Within r2SCAN+rVV10, BeCN$_2$ (Cmc2$_1$, no. 36) is found to have a volume of 7.5 Å³/atom.

Within r2SCAN+U, MoNiO$_3$ (P-1, no. 2) is found to have a volume of 10.8 Å³/atom.

RaAu2S2 (I41/amd) was studied in r2SCAN, where its shear modulus equals 8 GPa and its Young's modulus equals 23 GPa.

ReSc$_2$ (R-3m, no. 166) was studied in r2SCAN, where its formation energy equals -0.12 eV/atom.

Within r2SCAN+U+rVV10, ferric oxychloride (FeOCl) (Pca2$_1$, no. 29) is found to have a density of 2.96 g/cm³. Experimentally, FeOCl (Pmmn) has a density of 3.606 g/cm³ (single crystal, X-ray density).

Within r2SCAN, a (10-17)-oriented calcite-type barium carbonate surface (remark: perhaps lowered by a distortion) is found to have a surface energy of 0.34 J/m2.

CoGeNS$_2$ (C2/m, no. 12) was studied in r2SCAN+rVV10, where its volume equals 17.0 Å³/atom.

Within r2SCAN+U, V$_2$TiO$_4$ (Pnma, no. 62) is found to have a density of 4.41 g/cm³ and an energy above competing phases of 69 meV/atom.

Sn$_4$CuFe$_3$Sc$_4$ (Pm, no. 6) (double counting: fixed, bands: r2scan, kelvin: 600) was studied in r2SCAN+DMFT at 600 K with a fixed double counting, where its magnetic ions' share of the states at the poorer edge of the gap by DMFT, taken as 0 if there is no gap or a wide band sets it equals 0.00 %.

Within r2SCAN, Al$_2$GaBN$_4$ (P2$_1$, no. 4) is found to have a formation energy of -1.18 eV/atom.

Within r2SCAN, Ru$_2$TiAlSr$_3$KO$_{12}$ (Fd-3m, no. 227) is found to have a formation energy of -2.52 eV/atom.

CrGe4 (Cmmm) was studied in r2SCAN, where its volume equals 17.3 Å³/atom.

Within r2SCAN, FeZn (P4/mmm) is found to have a density of 8.04 g/cm³, an energy above competing phases of 10 meV/atom, a cohesive energy of 3.08 eV/atom and a states at Fermi level of 0.40 per eV per atom.

The (001) surface of Zr3NbFe8 (P-4m2) was studied in r2SCAN+rVV10, where its surface energy equals 2.78 J/m2.

Within r2SCAN+U, Ca2FeSbO6 (P21/c) is found to have a largest atomic moment of 4.02 μB, a magnetisation of 0.00 T and a lead of parallel spins over the best other order of -23 meV per magnetic atom.

TiTl$_4$O$_4$ (P-1, no. 2) was studied in r2SCAN, where its calculated least direct gap equals 2.32 eV.

Within r2SCAN+U, NiGaO3 (Pnma) is found to have a calculated band gap of 0.00 eV.

Within r2SCAN+D4, the (100) face of tungsten diiodide dioxide (WO$_2$I$_2$) (C2/c, no. 15) is found to have a surface energy of 0.11 J/m2.

InNbFe$_2$ (P3m1, no. 156) was studied in r2SCAN+rVV10, where its volume equals 16.5 Å³/atom.

Within r2SCAN, ZrLa$_3$N$_4$ (P2/c, no. 13) is found to have a calculated band gap of 0.00 eV.

AlBe$_2$LiO$_4$ (I-4, no. 82) was studied in r2SCAN, where its density equals 2.96 g/cm³, its energy above competing phases equals 72 meV/atom and its cohesive energy equals 5.92 eV/atom.

Within r2SCAN, Al$_{12}$Ni$_7$Na$_9$O$_{36}$ (Amm2, no. 38) is found to have a formation energy of -2.24 eV/atom.

Within r2SCAN+rVV10, MoThHgSe$_6$ (Pc, no. 7) is found to have a density of 7.34 g/cm³, an energy above competing phases of 124 meV/atom, a cohesive energy of 4.14 eV/atom and a states at Fermi level of 0.20 per eV per atom.

MnMo$_2$Hf (P4mm, no. 99) was studied in r2SCAN, where its density equals 10.56 g/cm³, its energy above competing phases equals 133 meV/atom, its cohesive energy equals 5.21 eV/atom and its states at Fermi level equals 0.67 per eV per atom.

Within r2SCAN+rVV10, ordered AuGe$_{0.5}$Si$_{0.5}$P (P1, no. 1) is found to have a volume of 19.2 Å³/atom.

Within r2SCAN, MoNbZrN$_5$ (P-1, no. 2) (no spin) is found to have a formation energy of -0.93 eV/atom.

Within r2SCAN, BeFe$_3$Cr$_3$Ge$_2$ (P-62m, no. 189) is found to have a largest atomic moment of 2.88 μB, a magnetisation of 0.00 T, a size of the spin polarisation at Fermi level of 0.00 % and a lead of parallel spins over the best other order of -49.9 meV per magnetic atom.

CrCo3Ga8 (P4/mmm) was studied in r2SCAN (remark: the magnetic order is undecided), where its largest atomic moment equals 2.76 μB, its magnetisation equals 0.25 T, its size of the spin polarisation at Fermi level equals 3 % and its lead of parallel spins over the best other order equals 0.3 meV per magnetic atom.

NiCuAuSe (Cmmm) was studied in r2SCAN+rVV10, where its volume equals 15.9 Å³/atom.

K$_2$Hg$_2$O$_4$ (Cmmm, no. 65) was studied in GW (G0W0@r2SCAN), where its calculated band gap equals 1.64 eV.

W$_3$C$_2$ (Amm2, no. 38) was studied in r2SCAN, where its volume equals 11.6 Å³/atom.

Within r2SCAN, SnCr$_5$ (C2/m, no. 12) is found to have a density of 6.92 g/cm³, an energy above competing phases of 113 meV/atom, a cohesive energy of 3.34 eV/atom and a states at Fermi level of 0.68 per eV per atom.